Simulation summary

| Compound | Space group | Functional | Nearest-neighbour Pt–As distance [Å] | Shortest Pt–Pt bond length [Å] | Nearest-neighbour La–Pt distance [Å] |
|---|---|---|---|---|---|
| Pt8La2As | Amm2 | r2SCAN | 2.32 | 2.66 | 3.05 |